Computed values

At the HISS level, Al3NPSb (P3m1) (remark: doubtful) shows a N(E) within ~0.2 eV of E_F of 0.206 states/eV per atom.
At the MS1 level, AlIn4N2As3 (R3m) shows a N(E) within ~0.2 eV of E_F of 0.124 states/eV per atom.
At the DFT-HSE06 level, CuNi2Hf (P4/mmm) shows a N(E) within ~0.2 eV of E_F of 0.216 states/eV per atom and a mean Fermi speed of 7.908 10⁵ m/s.
According to DFT-HSE06, GaTiHfC (P-3m1) has a N(E) within ~0.2 eV of E_F of 0.240 states/eV per atom.
At the r²SCAN+SOC level, FrAgF5 (C2/m) (-1% biaxial strain in the (010) plane) shows a N(E) within ~0.2 eV of E_F of 0.074 states/eV per atom.
According to HSE12s, C40 VSi2 (P6222) (+2.25% shear strain between [11-20] and [1-100]) has a N(E) within ~0.2 eV of E_F of 0.373 states/eV per atom, a ΔE vs. the undeformed cell of 3.497 meV atom⁻¹ and a shear stress of 4.079 GPa.
According to LDA+SOC, Mg2Ti3 (R-3m) (-1.6% biaxial strain in the (0001) plane) has a N(E) within ~0.2 eV of E_F of 1.530 states/eV per atom, a largest local magnetic moment (spin contribution) of 0.623 μB and a magnitude of the largest atomic orbital magnetic moment of 0.012 μB.
According to DFT-HSE06, W2VTi (F-43m) has a N(E) within ~0.2 eV of E_F of 1.022 states/eV per atom and a mean Fermi speed of 5.581 10⁵ m/s.